Computed values

According to HSE06, the Ti_Si defect near the polar-face SiO2/4H-SiC interface (site bound to 4 C in 4H-SiC, 1.3 Å from interface 2, where its (000-1) carbon face meets SiO2) (remark: one site in one model; this method missed its lab check) has an isotropic Ti-47 hyperfine coupling of the atom with the most spin (charge state -1) of 19.2 MHz.